Calculated properties

Within LDA, CdZn3S4 (P-43m) is found to have a ΔH_mix relative to ZnS (F-43m) and CdS (F-43m) of 15.63 meV per atom. Within PET-OMat-S+D3(BJ) (machine-learned potential), CdZnS2 (P-4m2) is found to have a ΔH_mix relative to ZnS (F-43m) and CdS (F-43m) of 16.35 meV per atom.